First-principles data

When Pt substituting for Ru in Mo2Ru3Ni3 in P-6m2 (1 in 9) is calculated with HSE, the electronic density of states near the Fermi level (within about 0.4 eV) is 0.522 states/eV per atom.
When nickel replacing copper (Ni_Cu) in BaCu2Al3 in Cmcm, orthorhombic (1 in 8) is calculated with HSE12, the electronic density of states near the Fermi level (within about 0.4 eV) is 0.226 states/eV per atom.